Computed values

compound, space group, theory, remark, result
Ir1 La1 Pt1, Imma, HSE, without LO-TO splitting, maximum zone-center phonon frequency (no LO-TO splitting) 204 cm-1
Ag2 Al6 Fe3 Mn1, I4mm, GGA-PBEsol, -, formation energy referenced to the P4/mmm phases of Fe2AgAl3 and Mn2AgAl3 1.788 meV per atom; Poisson's ratio (Voigt–Reuss–Hill average) 0.279; aggregate compressional wave velocity VP 6.229 km s⁻¹; polycrystalline transverse sound velocity 3.448 km s⁻¹; elastic Debye temperature θD 484.9 K